Computed values

When YGe3 (Cmcm) (at 6 GPa) is calculated with DFT (PBEsol), the V/N is 18.8 A^3/atom.
When NbTe2 (No. 194) (biaxially strained by +1% in the (0001) plane) is calculated with DFT-LDA, the calculated band gap is 0.00 eV. When unstrained NbTe2 (C2/m) is measured, the band gap is 0 eV (a metal, no gap).
We ran DFT (r2SCAN) on CaPb2S3 (No. 164) and found that its C13 is 43.60 GPa, its C33 is 94.15 GPa, its C44 is 46.90 GPa, its Poisson's ratio (Voigt–Reuss–Hill average) is 0.258, its aggregate compressional wave velocity VP is 4.187 km s⁻¹ and its transverse sound velocity vt of the polycrystalline aggregate is 2.390 km s⁻¹.
When ordered Ba0.5Ca0.5SnO3 (No. 123) is calculated with rigid-ion Morse (force field), the bulk elastic modulus is 156 GPa.
When GdCoGe3 (No. 107) is calculated with DFT (r2SCAN), the V/N is 17.6 A^3/atom.
When K5HBr4 (No. 166) is calculated with DFT (PBEsol), the V/N is 32.8 A^3/atom.
When Sc3CuPd (No. 10) is calculated with PET-OMat-S (machine-learned potential), the V/N is 20.5 A^3/atom.
We ran hybrid DFT (HSE06) on Pb5Mg2Se2Te5 (R3m) and found that its lattice constant a is 4.405 Å, its length of lattice vector c is 76.20 Å, its volumetric mass density is 7.315 g/cm³, its avg. NN distance rNN is 3.071 Å, its d_min(Se–first shell) is 2.877 Å and its distance from selenium to the furthest atom in its first coordination sphere is 3.137 Å.
When RaCr2Bi2 (No. 139) (biaxially strained by +1% in the (110) plane) is calculated with DFT (PBEsol), the D(E) averaged from about 0.2 eV below to about 0.2 eV above EF is 0.625 states/eV per atom, the highest spin magnetic moment among all atomic sites is 3.471 μB, the strain-induced change in total energy is 0.998 meV per atom and the mean biaxial stress (tension positive) is 0.611 GPa.
When MgY2O4 (No. 64) is calculated with DFT (PBEsol) (remark: doubtful), the harmonic average of the effective mass of holes over crystal directions is 1.743 m0.
We ran MS-PBEl on Ru2Pt7 (No. 162) and found that its D(E) averaged from about 0.2 eV below to about 0.2 eV above EF is 1.401 states/eV per atom.
We ran MACE-MPA-0 (machine-learned potential) on ordered TiTa0.5Nb0.5NiAl5 (No. 139) and found that its frequency of the lowest Γ-point optical mode (negative values denote imaginary frequencies) is 37.64 1/cm.
We ran DFT (PBEsol) on ordered CoS0.5Se0.5 (No. 122) and found that its V/N is 15.9 A^3/atom.
We ran DFT (r2SCAN) on Si2PN3 (No. 4) and found that its strong-absorption onset (α = 10 μm⁻¹) is 3.155 eV, its R(589 nm) is 22.76 %, its real refractive index (589 nm) is 2.825, its imaginary part of the refractive index at 589 nm is 0.000, its real refractive index (193 nm) is 2.693 and its imaginary part of the refractive index at 193 nm is 1.716.
We ran hybrid DFT (HSE06) on Sr2AlNbO6 (No. 123) and found that its calculated band gap is 1.88 eV.
We ran DFT (PBEsol) on MoO2 (No. 205) (at the lattice parameters of RuO2) and found that its total magnetic moment per atom is 0.38 μB per atom.